First-principles data

## hydroxylated monoclinic HfO2(-111), with 2.3 terminal OH and 2.3 bridging OH per nm², F atom (in CHF; bonded to C) of reacted CF2 (split into CHF (with H from the slab, on O) and F (on Hf)), coverage 0.76 per nm²
r2SCAN on r2SCAN+rVV10 geometries results
remark: other products may be lower; less sure, as electrons probably drifted into a level that the hole pulls down
F Bader charge (core-hole state, incl. hole charge): 0.07 e
extra electrons in the adsorbate's Bader volumes with the core hole relative to the ground state (overestimate of charge transfer): 0.35

## clean C54-TiSi2(001) slab, F atom (bonded to W, and to Ti of the surface; F-W 2.12 Å, F-surface Ti 2.05 Å; one of 2 alike) of intact adsorbed WF6, coverage 0.64 per nm²
r2SCAN on r2SCAN+rVV10 geometries results
remark: the thin slab distorts; the surface is metastable, as it has a lower form; at best metastable, as a reacted form is lower
Bader charge on F in the ground state: -0.70 e
F Bader charge (core-hole state, incl. hole charge): -0.04 e
extra electrons in the adsorbate's Bader volumes with the core hole relative to the ground state (overestimate of charge transfer): 0.56

## amorphous Al2O3 surface with F at an areal density of 7.2 atoms/nm², surface F atom (bonded to 2 Al; 0.1 Å above the adsorbate-free surface's top heavy atom) beside intact adsorbed WF6, coverage 0.90 per nm²
r2SCAN on r2SCAN+rVV10 geometries results
remark: one small patch, and a learned potential made the glass; the surface is metastable, as it has a lower form; a bond of the surface opens
Bader charge on F in the ground state: -0.86 e
F Bader charge (core-hole state, incl. hole charge): -0.03 e